Q: What does HSE06 give for tetragonal BaNi2P4?
A: The calculated bandgap energy is 0.00 eV.

Task: estimate the M05-2X result for CaAgSb (P63mc).
Answer: calculated bandgap energy 2.86 eV

Task: estimate the HSE06 result for tetragonal KLiGa2S4 (No. 82).
Answer: calculated bandgap energy 3.74 eV

Task: estimate the HSE06 result for rhombohedral NaAu2AlF6 (No. 148) (in the NaAg2AlF6 lattice).
Answer: calculated bandgap energy 2.42 eV

Q: What does HSE06 give for tetragonal Hf4N3 (No. 139)?
A: The calculated bandgap energy is 0.00 eV.

Q: What does LDA give for trigonal CaMn2P2 (No. 164) (+1.5% [0001] uniaxial strain)?
A: The calculated bandgap energy is 0.00 eV.

Q: What does DD-r²SCANH give for rhombohedral Li2CaPbBr6 (No. 146)?
A: The calculated bandgap energy is 5.69 eV.

Task: estimate the LDA result for trigonal BaSrIn4O8 (No. 162).
Answer: calculated bandgap energy 1.08 eV